Formula  Space group  System  Theory  Remark  Result
In5GaP2As4  #156  point defect Cd_Ga, 1 in every 4 substituted  hybrid DFT (HSE06)  -  computed widest band gap in the vicinity of the Fermi level 0.598 eV; computed occupied-unoccupied gap 0.000 eV
magnesium cadmium zinc oxide (MgCd4Zn3O8)  #156  -  hybrid DFT (HSE06)  -  computed widest band gap in the vicinity of the Fermi level 1.047 eV; computed occupied-unoccupied gap 1.047 eV
Cd4SeTe3  Pc  neutral Te vacancy (site 2 of 3), 32-atom cell  DD-r2SCANH  doubtful: the step to a band edge, which was taken from another method's bands, may not hold here  computed widest band gap in the vicinity of the Fermi level 2.031 eV; computed occupied-unoccupied gap 2.031 eV
Mg2TiO4 (magnesium orthotitanate)  #91  vanadium substituting for Mg (6-fold site), 1 in every 8 substituted  hybrid DFT (HSE06)  -  computed widest band gap in the vicinity of the Fermi level 2.863 eV; computed occupied-unoccupied gap 1.832 eV; net spin magnetization integrated over the cell 3 Bohr magnetons; largest local spin magnetic moment μ_spin 2.220 Bohr magnetons